First-principles data

FrLiHgSe<sub>2</sub> in I-4m2, no. 119, chlorine on the selenium site (Cl<sub>Se</sub>), 1 out of 10 / DFT-HSE06 (remark: doubtful: it includes the strain energy of another functional's geometry) / substitution energy: 0.15 eV